compound; symmetry; case; theory; e²qQ/h for ⁶⁹Ga [MHz]; N↑ − N↓ in the atom's Voronoi cell [electrons]
beta-gallia; -; Mg-Cl pair (Mg(Ga)–Cl(O)), charge +1, spin 1/2, on the O site with 3 Ga at a mean 1.91 Å and the Ga site with 6 O at a mean 2.00 Å, about C1 symmetry, nucleus: Ga with 6 O at 1.93 to 2.09 Å, 2.09 Å from the atom with the most spin; DD-PBE0 on HSE06 geometries; 17.8; -0.006
wurtzite gallium mononitride; P6_3mc, No. 186; Mn-Ge pair (Mn(Ga)–Ge(Ga)), charge +1, spin 2, about C1 symmetry, nucleus: Ga with 4 N at 1.93 to 1.97 Å, 3.18 Å from the atom with the most spin; DD-PBE0 on HSE06 geometries; 7.65; 0.010